Computed values

Hf4NbZn5 (P4/mmm, #123)
functional: HSE06
remark: doubtful
density of states within about 0.2 eV of the Fermi level: 0.285 states/eV per atom

FeIr2 (C2/m, #12)
functional: HSE06
remark: not the ground state
density of states within about 0.2 eV of the Fermi level: 0.464 states/eV per atom
spin polarisation near the Fermi level: -13.67 %
largest spin moment on one atom: 3.579 μB

(100)-oriented ZrIrSi surface (Pnma, #62), 13.0 Å thin film
functional: vdW-DF2
density of states within about 0.2 eV of the Fermi level: 0.673 states/eV per atom

TiNbCAs (P-6m2, #187)
functional: optB88-vdW
density of states within about 0.2 eV of the Fermi level: 0.326 states/eV per atom